Compound  System  Theory  Remark  Distance from the projectile to the nearest atom at 0.1 fs [Å]  Distance from the projectile to the nearest atom at 1 fs [Å]  Distance from the projectile to the nearest atom at 1.9 fs [Å]  Distance from the projectile to the nearest atom at 2.9 fs [Å]  Distance from the projectile to the nearest atom at 3.8 fs [Å]  Distance from the projectile to the nearest atom at 4.7 fs [Å]
H-terminated Si(100)-(2×1) (one H per dimer atom)  one impact of a neutral 25 eV H atom, normal-incidence trajectory, lateral offset 1.92 Å from Si (1.2 Å below top) and 0.14 Å from Si (2.5 Å below top), T = 0 K, depths from the top host atom (positive into the slab)  r²SCAN molecular dynamics  the pseudopotentials make the closest collision's repulsion too low; one trajectory, not a mean  2.88  2.73  2.73  2.56  2.19  1.66